DFT results

compound  case  theory  remark  Sn–Ru nearest-neighbour bond length for charge -2 [Å]  displacement of Sn from the lattice site in charge state -2 [Å]
B20 RuSi  Sn<sub>Si</sub>  HSE06  this charge state isn't settled  2.54  0.01